Simulation summary

formula, symmetry, functional, formation energy [eV/atom]
TlAc3O6, "Cmc21, orthorhombic", r2SCAN meta-GGA, -2.9
C7H8O2, "P21/c, monoclinic", r2SCAN+rVV10, -0.2
ZrTiMoIr, "F-43m, cubic", r2SCAN meta-GGA, -0.6
La3Mg2Pt3, "P63/mcm, hexagonal", r2SCAN meta-GGA, -1.0